| Crystal | Symmetry | Case | Method | Result |
|---|---|---|---|---|
| carborundum (SiC) | P63mc, hexagonal | substitutional F on the C site at the Si core of the basal 90° Shockley partial dislocation, 4H polytype, Burgers vector 1/3⟨1-100⟩, line along ⟨11-20⟩, glide plane (0001), core structure: glide set, with the double-period reconstruction, one defect per 12.3 Å of line | DFT (r2SCAN) | nearest-neighbour distance of F in the bulk, charge state +1 1.79 Å; q_Löwdin(F), bulk, defect charge +1 -0.42 e |
| cobalt metal (Co) | P63/mmc, hexagonal | fluorine interstitial at an ⟨a⟩ edge dislocation with (0001) glide plane, Burgers vector b = 1/3⟨11-20⟩, dislocation line ∥ ⟨1-100⟩, glide plane (0001), defect spacing along the line 8.7 Å | RPBE | F nearest-neighbour distance at the dislocation core 1.97 Å; Löwdin Q(F), core site -0.57 e; Hirshfeld moment on the F atom at the dislocation core 0.09 Bohr magnetons; core-centre distance of the minimum-energy site 2.6 Å; percentage excess in Voronoi volume at its preferred site in the pristine core 2.9 % |
| wolfram (W) | Im-3m, cubic | interstitial fluorine atom at a ⟨100⟩-type edge dislocation, b = ⟨100⟩, line direction ⟨011⟩, slip plane (011), defect spacing of 8.9 Å along the line | DFT (PBEsol) | bulk value of the shortest F bond length 2.01 Å; net charge on the fluorine atom from Löwdin population analysis, in the bulk -0.27 e |